DFT results

crystal & symmetry & case & experiment & functional & remark & theoretical band gap E_g [eV] \\
\hline
Zn2PCl & P3m1 & ε_biax = +1.5% in the (0001) plane, all other strains zero & - & DFT-HSE06 & - & 0.50 \\
NbTaYLaO8 & P2 & +1.5% isotropic strain within the (001) plane & - & HSE06@PBE & - & 5.48 \\
alpha-cristobalite-like CO2 & P41212 & - & - & PBEsol+D3(BJ) & - & 6.33 \\
calcite-type InBO3 & R-3c & - & band gap 5.3 eV (calcite type, powder) & DFT-PBE & - & 2.63 \\
wurtzite MgO & P63mc & - & MgO (phase not stated): band gap 7.8 eV (bulk value, approximate) & DFT-PBE & - & 3.50 \\
BiIn & F-43m & - & - & vdW-DF2 & - & 0.00 \\
CoKO2 & Cmme & +1% isotropic strain within the (001) plane & - & DFT (LDA) & doubtful & 0.33 \\
Cu5In3O4 & Cm & - & - & rev-vdW-DF2 & - & 0.00 \\